We ran r²SCAN+rVV10 on a surface Hf atom (bonded to 6 O, and to Cl of the adsorbate; 1.1 Å below the adsorbate-free surface's top heavy atom) beside intact adsorbed MoO2Cl2 on surface-hydroxylated m-HfO2(001) (7.6 OH_br/nm²) (adsorbate coverage of 0.95 per nm²) and found that its shortest bond length Hf-O is 1.95 Å, its longest bond length Hf-O is 2.24 Å and its bond length Hf-Cl (to the adsorbate) is 2.93 Å.